DFT (PBEsol) run on tetragonal Pd7InBi2Te2 in No. 139, neutral vacant Pd site (10-fold site), 24-atom cell, from the pure elements finished: E_f = 1.2 eV
DFT (PBEsol) run on trigonal ordered InP0.625As0.375 in No. 156, neutral In interstitial, 48-atom cell, from the pure elements (remark: doubtful) finished: E_f = 2.0 eV
hybrid DFT (HSE06) run on cubic ordered Mg2Si0.25Ge0.75 in No. 221, neutral vacant Mg site, 24-atom cell, from the pure elements (remark: doubtful: it includes the strain energy of another functional's geometry) finished: E_f = 2.3 eV
DFT (PBEsol) run on cubic Zn7Al in No. 225, neutral Al-on-Zn antisite (next to 2 Al and 10 Zn), 32-atom cell, Al-rich finished: E_f = 0.0 eV
DFT (LDA) run on cubic ZrCoZnIn in No. 216, neutral In-on-Zn antisite, 32-atom cell, from the pure elements (remark: doubtful: it includes the strain energy of another functional's geometry) finished: E_f = 0.6 eV
DFT (r2SCAN) run on monoclinic YScN2 in No. 12, neutral vacant Sc site (site 1 of 2), 32-atom cell, from the pure elements finished: E_f = 9.7 eV
DFT (r2SCAN) run on monoclinic TaNb7As3P5 in No. 5, neutral vacant P site (site 1 of 3), 32-atom cell, from the pure elements finished: E_f = 4.6 eV
BEEF-vdW run on rhombohedral TaWS2Se2 in No. 160, neutral vacant S site (next to 3 W), 24-atom cell, from the pure elements (remark: doubtful: it includes the strain energy of another functional's geometry) finished: E_f = 3.5 eV
DFT (PBEsol) run on tetragonal FeCo2Al4 in No. 139, neutral Xe in an interstitial position, 28-atom cell, from the pure elements finished: E_f = 6.7 eV
DFT (LDA) run on monoclinic Zn2Si3O8 in No. 12, neutral Si interstitial, 39-atom cell, from the pure elements (remark: doubtful: it includes the strain energy of another functional's geometry) finished: E_f = 1.9 eV
MACE-MPA-0 (machine-learned potential) run on cubic HfRhPdSn in No. 216, neutral vacant Hf site, 32-atom cell, from the pure elements finished: E_f = 1.5 eV
DFT (PBEsol) run on tetragonal Ti2NbPd9 in No. 123, neutral vacant Pd site (site 4 of 4), 48-atom cell, from the pure elements finished: E_f = 2.3 eV